Relaxed structures from a DFT study of interstitial Li at the threading screw (c-type) dislocation in AlN (P63mc)

They can include metastable forms and reference structures, such as a clean host or a free molecule. Learned potentials proposed many of the starting structures, and made any amorphous part.

The defect in the dipole's cell (Al336LiN336, net moment 1 μB), relaxed in r2SCAN:
673
Lattice="17.0646 -18.8737 2.4891 20.2065 18.8737 -2.4891 0 0 9.9566" pbc="T T T"
N 26.645 11.688 -1.413
N 17.378 11.672 -1.315
N 15.837 14.334 -1.276
N 20.463 11.69 -1.193
N 23.555 11.696 -1.228
N 18.914 14.401 -1.072
Al 14.23 9.887 -1.02
N 22.011 14.402 -1.031
Al 26.669 9.886 -0.872
Al 15.801 7.221 -0.825
Al 25.111 7.196 -0.755
Al 17.353 9.879 -0.759
Al 15.795 12.537 -0.807
N 20.454 17.104 -0.765
Al 18.902 7.186 -0.65
Al 23.561 9.889 -0.688
Al 25.121 12.58 -0.667
Al 17.348 4.503 -0.564
Al 22.009 7.186 -0.628
Al 20.456 9.882 -0.649
Al 18.904 12.577 -0.605
Al 22.012 12.582 -0.561
Al 20.454 4.493 -0.48
Al 23.57 4.487 -0.542
Al 17.344 15.26 -0.471
Al 20.459 15.273 -0.363
N 34.357 1.807 -0.204
N 4.911 4.507 -0.1
Al 1.8 0.885 0.112
Al 4.898 0.885 0.102
N 7.979 4.617 0.098
Al 14.113 -0.919 0.194
Al 26.526 -0.947 0.21
Al 35.955 0.88 0.173
N 31.155 1.819 0.194
N 9.334 2.078 0.176
N 32.841 4.521 0.249
Al 7.941 0.93 0.256
Al 32.784 0.896 0.355
N 9.598 7.21 0.399
Al 15.766 -3.577 0.489
Al 25.068 -3.606 0.483
Al 6.454 3.599 0.487
N 11.158 9.899 0.538
N 11.066 -4.496 0.604
N 11.158 4.507 0.587
N 29.781 -4.521 0.668
Al 29.602 -1.451 0.651
Al 11.064 1.505 0.673
N 29.714 4.528 0.686
Al 12.665 -3.523 0.825
Al 7.979 6.353 0.807
N 12.709 7.208 0.757
Al 26.593 -6.356 0.871
Al 28.062 -3.799 0.884
Al 9.448 3.776 0.884
N 28.185 7.204 0.879
N 14.259 9.904 0.882
N 12.873 1.965 1.035
Al 31.312 3.576 0.953
N 26.632 9.884 1.028
N 7.98 -4.481 1.062
N 31.407 -1.92 1.142
N 26.595 4.521 1.095
N 14.281 4.556 1.092
N 15.817 7.212 1.076
N 25.074 7.201 1.141
N 17.365 9.894 1.139
N 15.816 12.591 1.088
Al 11.132 -6.279 1.183
N 9.563 -1.731 1.23
N 28.144 1.834 1.155
Al 11.118 6.308 1.165
N 18.902 7.18 1.25
N 23.54 9.9 1.211
N 25.093 12.599 1.235
Al 9.573 -8.983 1.324
Al 29.738 -6.299 1.274
N 17.345 4.474 1.336
Al 29.778 6.303 1.291
N 21.993 7.183 1.274
Al 12.672 9.001 1.316
N 20.453 9.892 1.252
N 18.913 12.6 1.294
N 22.001 12.602 1.338
N 4.905 -4.473 1.357
N 20.442 4.471 1.422
N 23.538 4.475 1.36
N 17.372 15.301 1.423
Al 9.567 -3.613 1.517
N 6.432 -1.772 1.537
N 25.078 1.771 1.531
Al 28.184 3.664 1.536
Al 28.221 8.991 1.469
Al 14.221 11.692 1.482
N 20.46 15.301 1.535
Al 8.018 -6.295 1.557
Al 31.316 -3.648 1.643
N 15.768 1.75 1.572
Al 12.704 3.685 1.556
Al 14.236 6.346 1.572
Al 26.651 6.316 1.629
Al 15.787 9.006 1.624
N 3.353 -1.769 1.686
N 34.392 -1.759 1.689
N 18.878 1.768 1.655
N 21.985 1.768 1.654
Al 25.103 8.99 1.717
Al 26.655 11.656 1.671
Al 17.335 6.295 1.809
Al 23.553 6.29 1.848
Al 18.897 8.983 1.802
Al 22.003 8.985 1.834
Al 17.349 11.677 1.762
Al 15.794 14.359 1.772
Al 6.472 -3.606 1.925
Al 29.519 0.968 1.924
Al 15.772 3.607 1.908
Al 25.107 3.603 1.93
Al 20.446 6.288 1.905
Al 20.454 11.679 1.883
Al 23.558 11.684 1.85
N 17.294 -0.929 1.98
N 20.405 -0.925 1.959
N 23.483 -0.936 1.971
N 1.795 0.924 2.012
N 4.9 0.932 2.008
Al 18.904 14.37 2.007
Al 22.011 14.375 2.046
Al 3.362 -3.6 2.091
N 14.09 -0.974 2.114
N 26.463 -0.95 2.06
N 7.946 0.945 2.121
N 35.945 0.929 2.068
Al 18.884 3.599 2.063
Al 21.996 3.596 2.069
N 18.865 -3.612 2.247
Al 7.884 -0.881 2.231
Al 10.67 -0.707 2.208
Al 14.136 0.948 2.182
Al 26.588 0.882 2.178
N 18.864 -14.378 2.347
N 21.975 -3.619 2.255
Al 32.747 -0.968 2.314
Al 4.896 -0.909 2.349
N 29.311 -0.761 2.267
Al 17.315 0.911 2.325
Al 20.43 0.908 2.347
Al 23.537 0.905 2.316
N 32.762 0.95 2.265
Al 20.464 17.067 2.305
N 20.424 -6.299 2.429
N 15.749 -3.616 2.384
N 25.084 -3.634 2.391
Al 1.803 -0.909 2.399
Al 35.957 -0.911 2.409
N 10.977 1.009 2.439
N 6.472 3.624 2.393
N 15.742 -14.377 2.452
N 17.313 -11.689 2.526
N 20.423 -11.681 2.489
N 18.871 -8.991 2.52
N 21.977 -8.983 2.548
N 17.316 -6.299 2.488
N 23.538 -6.312 2.517
N 23.52 -11.648 2.604
N 15.767 -8.998 2.638
N 14.204 -11.67 2.709
N 25.097 -8.998 2.726
N 14.208 -6.335 2.692
N 12.636 -3.677 2.73
N 28.174 -3.708 2.734
Al 15.736 -1.766 2.721
Al 18.858 -1.782 2.65
Al 21.951 -1.786 2.655
Al 3.352 1.783 2.691
N 9.552 3.702 2.743
N 8.024 6.33 2.707
N 26.643 -6.331 2.771
Al 24.996 -1.794 2.755
Al 6.434 1.789 2.783
Al 34.394 1.761 2.841
N 31.309 3.713 2.843
Al 17.316 -15.295 2.9
Al 20.42 -15.295 2.868
N 12.645 -8.985 2.894
Al 20.42 -4.481 2.898
Al 27.989 -1.856 2.884
Al 18.874 -12.598 3.044
N 11.082 -11.667 3.01
Al 17.324 -4.478 2.96
Al 23.519 -4.493 2.972
Al 9.492 1.857 3.05
Al 4.906 4.487 2.975
Al 14.211 -15.295 3.086
Al 21.968 -12.586 3.084
Al 20.424 -9.888 3.108
Al 18.877 -7.185 3.066
Al 21.97 -7.181 3.087
N 11.085 -6.297 3.084
N 11.159 6.283 3.065
Al 15.773 -12.595 3.153
Al 17.332 -9.898 3.15
Al 23.512 -9.871 3.219
N 9.535 -8.982 3.223
Al 15.789 -7.201 3.195
N 29.787 -6.254 3.176
Al 14.241 -4.534 3.175
Al 26.598 -4.521 3.249
Al 7.976 4.528 3.23
N 29.739 6.315 3.191
N 12.711 8.978 3.216
Al 14.231 -9.884 3.336
Al 25.066 -7.2 3.264
Al 12.724 -1.954 3.316
Al 32.905 4.552 3.295
Al 12.675 -12.572 3.403
N 9.424 -3.719 3.386
Al 31.4 1.988 3.435
N 28.074 3.757 3.419
N 28.192 8.999 3.369
N 14.266 11.683 3.379
Al 26.634 -9.872 3.468
Al 12.68 -7.195 3.482
N 7.958 -6.324 3.457
N 12.67 3.529 3.453
N 14.25 6.276 3.467
N 26.605 6.344 3.53
Al 9.565 7.198 3.469
N 15.809 8.98 3.522
Al 11.124 -9.885 3.633
Al 28.188 -7.176 3.574
N 31.352 -3.498 3.571
N 25.081 9.002 3.617
Al 11.124 9.896 3.616
N 26.637 11.676 3.571
Al 11.101 -4.509 3.67
N 29.647 1.443 3.709
Al 11.074 4.502 3.684
N 17.349 6.27 3.708
N 18.91 8.972 3.701
N 22 8.982 3.736
N 17.378 11.672 3.657
N 15.854 14.365 3.658
Al 9.568 -7.203 3.842
Al 29.711 -4.454 3.759
N 6.43 -3.572 3.835
N 10.963 -1.365 3.803
N 15.786 3.565 3.799
N 25.075 3.575 3.84
Al 29.753 4.518 3.755
N 20.446 6.271 3.804
N 23.536 6.277 3.751
Al 12.663 7.195 3.847
N 20.464 11.687 3.784
N 23.552 11.701 3.75
Al 28.214 7.209 3.949
N 18.926 14.389 3.908
N 22.018 14.403 3.947
N 3.344 -3.571 3.991
N 26.586 0.865 4.043
N 18.886 3.573 3.961
N 21.983 3.57 3.969
Al 14.225 9.888 3.96
N 7.904 -0.863 4.077
Li 29.308 -0.391 4.114
N 14.127 0.868 4.096
Al 14.199 4.491 4.146
Al 26.662 9.881 4.111
Al 7.97 -4.59 4.179
Al 9.288 -2.05 4.21
N 4.884 -0.874 4.248
N 32.862 -0.865 4.246
N 17.309 0.878 4.218
N 20.427 0.879 4.247
N 23.525 0.871 4.218
Al 27.976 2.064 4.188
Al 26.606 4.596 4.213
Al 15.777 7.192 4.152
Al 25.088 7.222 4.226
Al 17.345 9.873 4.216
Al 15.802 12.552 4.155
N 20.489 17.103 4.207
N 1.804 -0.877 4.296
N 35.983 -0.87 4.302
Al 12.463 1.769 4.253
Al 18.889 7.182 4.326
Al 20.451 9.881 4.33
Al 23.553 9.897 4.291
Al 25.12 12.584 4.311
Al 4.906 -4.501 4.436
Al 17.316 4.493 4.412
Al 23.543 4.496 4.439
Al 21.997 7.189 4.352
Al 18.906 12.569 4.375
Al 22.011 12.583 4.418
N 18.886 -1.812 4.549
Al 20.437 4.492 4.499
Al 17.367 15.253 4.504
Al 31.421 -1.897 4.63
N 15.802 -1.822 4.616
N 21.99 -1.815 4.556
N 3.378 1.81 4.591
Al 15.71 1.804 4.592
Al 25.092 1.795 4.638
Al 20.47 15.271 4.612
Al 6.436 -1.806 4.675
N 25.101 -1.822 4.657
Al 34.431 -1.812 4.715
N 6.516 1.811 4.684
Al 18.866 1.806 4.725
Al 21.986 1.803 4.732
N 34.441 1.822 4.741
N 17.311 -15.264 4.799
N 20.424 -15.262 4.769
N 20.436 -4.502 4.798
N 28.23 -1.877 4.772
Al 3.355 -1.807 4.77
N 18.875 -12.58 4.944
N 17.328 -4.506 4.859
N 23.556 -4.51 4.875
N 9.696 1.859 4.907
N 4.936 4.498 4.878
N 14.196 -15.263 4.981
N 21.985 -12.57 4.985
N 20.433 -9.885 5.009
N 18.881 -7.196 4.967
N 21.991 -7.191 4.988
Al 20.437 -0.884 5.039
N 15.761 -12.577 5.053
N 17.327 -9.897 5.05
N 23.542 -9.875 5.118
N 15.787 -7.225 5.094
N 14.265 -4.612 5.071
N 26.686 -4.518 5.14
N 12.913 -2.072 5.148
Al 17.346 -0.881 5.053
Al 23.539 -0.882 5.065
Al 26.702 -0.938 5.134
Al 1.822 0.885 5.09
Al 4.935 0.883 5.091
Al 35.998 0.884 5.148
N 8.056 4.517 5.12
Al 17.309 -17.093 5.208
N 14.212 -9.872 5.234
N 25.109 -7.203 5.161
Al 14.306 -0.923 5.222
Al 8.127 0.925 5.185
N 32.907 4.612 5.195
N 12.659 -12.527 5.295
Al 18.887 -3.578 5.326
Al 21.988 -3.582 5.331
N 31.541 2.068 5.272
Al 18.873 -14.395 5.425
N 26.67 -9.883 5.367
N 12.65 -7.2 5.384
Al 32.945 0.927 5.367
N 9.61 7.195 5.367
Al 15.773 -14.395 5.53
N 11.093 -9.879 5.533
N 28.24 -7.194 5.47
Al 20.433 -6.278 5.508
Al 15.792 -3.593 5.45
Al 25.091 -3.588 5.476
Al 6.478 3.582 5.481
N 11.157 9.882 5.516
Al 17.333 -11.696 5.604
Al 20.425 -11.688 5.568
Al 18.882 -8.986 5.597
Al 21.975 -8.977 5.629
Al 17.34 -6.284 5.563
Al 23.534 -6.283 5.601
N 11.089 -4.498 5.569
N 11.178 4.503 5.577
Al 23.512 -11.669 5.692
Al 15.798 -8.998 5.718
N 9.539 -7.194 5.743
N 29.825 -4.472 5.656
Al 11.186 -1.494 5.652
N 29.742 4.513 5.664
N 12.706 7.192 5.743
Al 14.241 -11.666 5.784
Al 25.08 -8.986 5.805
Al 14.269 -6.344 5.786
Al 26.639 -6.291 5.84
Al 28.189 -3.502 5.811
Al 29.829 1.45 5.767
Al 9.579 3.531 5.805
Al 8.018 6.296 5.778
N 28.186 7.214 5.85
Al 12.8 -3.767 5.859
N 14.262 9.882 5.858
Al 12.681 -8.988 5.972
N 9.376 -1.956 6.021
N 28.028 1.952 6.017
Al 31.436 3.759 5.992
N 14.268 4.487 6.029
N 15.811 7.188 6.048
N 26.644 9.905 6.01
Al 11.126 -11.67 6.094
Al 11.131 -6.297 6.149
N 7.968 -4.546 6.083
N 26.606 4.554 6.115
N 25.076 7.214 6.126
N 17.373 9.869 6.115
N 15.852 12.532 6.053
Al 29.734 -6.268 6.249
N 12.684 1.741 6.193
Al 11.114 6.286 6.155
N 18.906 7.173 6.227
N 20.458 9.888 6.231
N 23.544 9.906 6.191
N 25.105 12.611 6.211
Al 9.574 -8.986 6.3
N 4.906 -4.467 6.335
N 17.346 4.475 6.314
N 23.544 4.47 6.339
Al 29.778 6.312 6.254
N 21.997 7.182 6.253
Al 12.673 8.987 6.294
N 18.922 12.589 6.276
N 22.009 12.603 6.317
N 20.448 4.469 6.4
Al 28.228 9.001 6.447
Al 14.235 11.668 6.448
N 17.385 15.285 6.41
Al 9.546 -3.675 6.542
N 31.495 -1.814 6.485
N 25.116 1.738 6.541
N 15.816 1.777 6.496
Al 12.681 3.621 6.484
Al 14.23 6.3 6.526
N 20.474 15.3 6.511
Al 8.013 -6.336 6.56
N 34.507 -1.783 6.615
N 6.483 -1.743 6.571
N 18.897 1.77 6.627
N 22.004 1.763 6.635
Al 28.188 3.678 6.572
Al 26.655 6.34 6.625
Al 15.788 8.986 6.596
Al 26.679 11.689 6.649
Al 31.34 -3.684 6.675
N 3.376 -1.765 6.671
Al 25.11 9.004 6.699
Al 17.367 11.644 6.741
Al 17.337 6.293 6.787
Al 23.559 6.289 6.827
Al 18.905 8.973 6.781
Al 22.01 8.985 6.813
Al 23.57 11.691 6.828
Al 15.852 14.266 6.781
Al 6.479 -3.601 6.904
N 20.444 -0.926 6.939
Al 15.779 3.611 6.885
Al 25.117 3.593 6.906
Al 20.451 6.285 6.883
Al 20.464 11.676 6.862
N 17.343 -0.929 6.958
N 23.561 -0.936 6.959
N 1.82 0.925 6.991
N 4.944 0.934 6.986
Al 18.891 3.599 7.038
Al 22.004 3.593 7.049
Al 18.921 14.364 6.984
Al 22.025 14.377 7.024
N 17.327 -17.061 7.108
Al 3.37 -3.598 7.073
N 26.773 -1.009 7.06
N 14.301 -0.937 7.086
Al 26.73 0.91 7.143
N 35.981 0.927 7.054
N 8.152 0.98 7.106
N 18.883 -3.612 7.226
N 21.995 -3.619 7.23
Al 8.116 -0.942 7.176
Al 30.269 -0.609 7.2
Al 11.572 0.727 7.176
Al 14.362 0.89 7.194
N 32.904 0.918 7.236
N 18.88 -14.376 7.326
Al 4.938 -0.906 7.332
Al 17.354 0.912 7.299
Al 20.45 0.908 7.326
Al 23.566 0.904 7.306
Al 20.485 17.063 7.292
N 15.767 -14.365 7.43
N 20.434 -6.301 7.407
N 15.774 -3.618 7.356
N 25.112 -3.636 7.369
N 11.276 -0.989 7.41
Al 1.831 -0.908 7.379
Al 33.055 -0.914 7.353
Al 36.022 -0.915 7.397
N 6.493 3.619 7.377
N 17.324 -11.684 7.504
N 20.435 -11.685 7.469
N 18.878 -8.992 7.498
N 21.987 -8.991 7.528
N 17.327 -6.3 7.464
N 23.547 -6.309 7.499
N 23.545 -11.679 7.588
N 15.776 -8.988 7.618
Al 18.891 -1.782 7.632
Al 21.994 -1.787 7.63
N 14.226 -11.641 7.684
N 25.103 -9.006 7.701
N 14.225 -6.321 7.686
N 26.659 -6.345 7.729
N 12.695 -3.691 7.718
N 28.234 -3.689 7.723
Al 15.811 -1.783 7.742
Al 25.119 -1.785 7.692
N 29.82 1.107 7.661
Al 3.377 1.783 7.666
Al 6.505 1.771 7.718
N 9.608 3.684 7.71
N 8.036 6.338 7.67
Al 20.436 -15.295 7.846
Al 34.437 1.781 7.85
Al 17.333 -15.292 7.878
N 12.649 -8.975 7.872
Al 17.339 -4.483 7.935
Al 20.435 -4.481 7.876
N 31.342 3.693 7.87
Al 14.235 -15.276 8.045
Al 18.883 -12.597 8.023
N 11.093 -11.655 7.997
Al 18.885 -7.186 8.045
Al 23.536 -4.485 7.955
Al 12.755 -1.845 8.018
Al 4.917 4.479 7.957
Al 15.784 -12.585 8.129
Al 21.98 -12.596 8.065
Al 17.338 -9.894 8.13
Al 20.43 -9.891 8.087
Al 21.979 -7.184 8.066
N 11.09 -6.271 8.05
N 11.162 6.302 8.056
Al 23.524 -9.889 8.194
N 9.54 -8.964 8.202
Al 15.801 -7.195 8.182
Al 25.075 -7.205 8.232
N 29.782 -6.307 8.15
Al 14.271 -4.518 8.203
Al 26.625 -4.537 8.18
Al 31.345 1.869 8.244
Al 8.003 4.539 8.159
N 29.741 6.301 8.154
N 12.713 8.986 8.193
Al 14.241 -9.866 8.316
Al 28.163 -1.955 8.278
Al 9.518 1.962 8.299
Al 32.924 4.532 8.317
N 28.196 8.99 8.347
Al 12.709 -12.523 8.387
Al 26.634 -9.889 8.444
N 9.578 -3.516 8.44
N 12.823 3.727 8.355
N 14.29 6.331 8.427
N 14.268 11.673 8.351
Al 12.684 -7.184 8.456
N 7.998 -6.266 8.454
N 31.445 -3.765 8.518
N 28.201 3.57 8.464
N 26.642 6.292 8.518
Al 9.566 7.199 8.453
N 15.821 8.995 8.498
Al 11.127 -9.872 8.613
Al 28.184 -7.198 8.554
Al 11.145 4.514 8.643
N 25.094 8.989 8.596
Al 11.122 9.885 8.595
Al 11.174 -4.491 8.667
Al 29.757 -4.529 8.737
N 17.362 6.278 8.69
N 23.549 6.269 8.726
N 18.916 8.974 8.682
N 22.006 8.98 8.714
Al 9.585 -7.183 8.833
N 6.462 -3.557 8.795
N 29.907 -1.355 8.775
N 11.281 1.379 8.777
N 15.818 3.578 8.795
N 25.099 3.556 8.799
Al 29.795 4.519 8.752
N 20.457 6.271 8.783
Al 12.68 7.207 8.813
N 18.907 3.573 8.937
N 22.002 3.569 8.948
Al 28.226 7.199 8.936
N 3.363 -3.57 8.971
N 14.341 0.871 9.042
Al 8.051 -4.482 9.137
N 8.124 -0.861 9.091
N 26.723 0.836 9.052
Al 14.28 4.596 9.145
Al 9.792 -1.76 9.248
N 4.94 -0.873 9.225
N 32.982 -0.886 9.197
N 17.364 0.878 9.198
N 20.452 0.878 9.225
N 23.565 0.871 9.2
Al 28.381 1.779 9.165
Al 12.959 2.058 9.179
Al 26.671 4.502 9.168
Al 31.561 -2.05 9.267
N 1.823 -0.879 9.278
N 36.004 -0.883 9.297
Al 4.936 -4.49 9.411
N 18.856 -1.81 9.531
N 21.96 -1.82 9.525
Al 6.542 -1.798 9.59
N 15.722 -1.807 9.644
N 25.031 -1.848 9.578
N 3.349 1.811 9.565
N 6.439 1.827 9.614
Al 15.815 1.811 9.632
Al 25.168 1.792 9.585
N 20.436 -15.262 9.746
Al 3.39 -1.805 9.742
Al 18.902 1.808 9.711
Al 22.015 1.802 9.709
N 17.322 -15.262 9.778
N 17.302 -4.498 9.838
N 20.42 -4.502 9.776
Al 34.46 -1.825 9.751
N 14.21 -15.259 9.949
N 18.876 -12.578 9.922
N 18.869 -7.193 9.946
N 23.529 -4.518 9.854
N 12.539 -1.852 9.876
N 15.763 -12.572 10.03
N 21.987 -12.578 9.965
N 17.319 -9.888 10.03
N 20.428 -9.887 9.987
N 21.978 -7.195 9.965
Al 17.306 -0.879 10.042
Al 20.416 -0.886 10.016
Al 23.504 -0.892 10.026
N 23.533 -9.885 10.092
N 15.761 -7.195 10.079
N 25.08 -7.239 10.132
N 26.592 -4.639 10.075
N 14.185 -4.511 10.093
N 27.914 -2.117 10.1
Al 17.332 -17.09 10.189
N 14.207 -9.87 10.215
N 12.664 -12.544 10.287
N 26.665 -9.889 10.346
Al 18.869 -3.577 10.304
Al 21.971 -3.583 10.31
Al 18.881 -14.394 10.403
N 12.635 -7.191 10.353
Al 15.78 -14.39 10.505
Al 20.426 -11.69 10.546
N 11.092 -9.878 10.511
N 28.224 -7.21 10.459
Al 17.327 -6.276 10.546
Al 20.423 -6.278 10.485
Al 17.331 -11.691 10.582
Al 18.877 -8.983 10.576
Al 21.97 -8.98 10.604
Al 23.521 -6.292 10.573
Al 23.515 -11.675 10.662
Al 15.786 -8.982 10.698
N 9.542 -7.187 10.73
Al 14.242 -11.666 10.769
Al 25.067 -9.005 10.782
Al 14.227 -6.29 10.758
Al 12.677 -8.979 10.95
Al 11.126 -11.673 11.068
N 17.297 -17.065 12.09
